* amorphous In-Ga oxide (In:Ga = 1:5), Ga atom (bonded to 4 O; to 5 O without the defect; 2.53 Å from the defect) at an O vacancy (charge +2; the missing O was bonded to 3 Ga; nearest metals Ga at 1.8 Å, Ga at 2.3 Å, Ga at 2.4 Å, Ga at 2.5 Å and In at 3.5 Å): r²SCAN (remark: such values missed their lab check; a learned potential made the glass) nuclear quadrupole coupling constant C_Q of ⁷¹Ga -15.2 MHz, electric-field-gradient (EFG) asymmetry η 0.52
* amorphous Ga-Zn oxide (Ga:Zn = 5:1), Ga atom (with a share of the trapped electrons; neighbours O at 1.84, 1.90 and 1.96 Å; nearest metal Ga at 2.39 Å; 1.56 Å from the defect) at an O vacancy (charge 0; the missing O was bonded to 3 Ga; nearest metals Ga at 1.5 Å, Ga at 1.6 Å, Ga at 2.8 Å, Ga at 3.1 Å and Ga at 3.7 Å): r²SCAN (remark: such values missed their lab check; a learned potential made the glass) nuclear quadrupole coupling constant C_Q of ⁷¹Ga -26.6 MHz, electric-field-gradient (EFG) asymmetry η 0.66